With rSCAN, we obtain for hexagonal Be2K2PAs (P-6m2, No. 187) a calculated Eg of 1.16 eV.
Calculations on monoclinic SnW2S5Te (Cm, No. 8) with DFT (LDA) yield a calculated Eg of 0.21 eV.
Calculations on LaLi4Ag2 (I4/mmm) with HSEsol+SOC yield a calculated Eg of 0.00 eV.
Experimentally, unstrained PbO (massicot, Pbcm) has a band gap of 2.8 eV. With DFT-HSE06, we obtain for beta-PbO (Pbcm) (-0.5% biaxial strain in the (100) plane) a calculated Eg of 2.94 eV.
With DFT-PBEsol, we obtain for orthorhombic AgCo2Zr2 (Immm, No. 71) (+1.5% (001) biaxial strain) a calculated Eg of 0.00 eV.
Calculations on monoclinic BiInO2 (C2/m, No. 12) with DFT-HSE06 yield a calculated Eg of 0.00 eV.
With DFT-PBEsol, we obtain for hexagonal AlRuTi4C2 (P-6m2, No. 187) a calculated Eg of 0.00 eV.
Experiment gives Mg0.5Zn0.5O (alloy) a band gap of 4.5 eV (film). Calculations on MgZnO2 (P63mc) (at 6 GPa) with DFT-HSE06 yield a calculated Eg of 3.56 eV.
With DFT-HSE06, we obtain for rhombohedral RhZnF6 (R-3, No. 148) a calculated Eg of 2.17 eV.
Calculations on tetragonal CuCoY2C (P4/mmm, No. 123) with DFT-HSE06 yield a calculated Eg of 0.00 eV.
With DFT-HSE06, we obtain for Nb2CuSi2 (Immm) a calculated Eg of 0.00 eV.
Calculations on HgSnSeTe (P3m1) (on the lattice of HgZnSeTe) with DFT-HSE06 yield a calculated Eg of 0.00 eV.